Simulation summary

When monoclinic Rb2FrI2Br (Cm) is calculated with DFT-PBEsol, the ΔHf is -1.70 eV per atom.
We ran rSCAN on rhombohedral SnMnNa2Br6 (R3) and found that its total magnetic moment per atom is 0.50 Bohr magnetons per atom.